Computed values

crystal	space group	case	method	calculated Eg [eV]
BaMgYTaO6	F-43m	-	HSE06 hybrid DFT	4.5
BaRh3Ni2	No. 191	-	HSE06 hybrid DFT	0.0
LiZnCl3	No. 36	-	HSE06+D3(BJ)	5.9
Cs2AgRhF6	No. 225	-	HLE17	2.3
FeTaNbO6	No. 8	spin spiral, turn angle 120°	HSE06 hybrid DFT	2.9
Ba2UPbO6	No. 225	-	HSE06 hybrid DFT	2.7
MgBe3Ge4P8	No. 5	(001)-plane biaxial strain: -2.25%	HSE06 hybrid DFT	1.5
C14H14N4O6	No. 2	ε_[100] = +1.5%, uniaxial	r²SCAN+rVV10	2.3
C20H10N4O2	No. 2	pressure: 3 GPa	M08-SO	4.0
HfZrTi2Fe2Ru2	No. 115	-	WC	0.0
CsKI2O6	Pm	-	DD-RSH-CAM	5.7
Sr2Fe3O5	Cmmm	spins alternating (100) planes	SOGGA11	0.0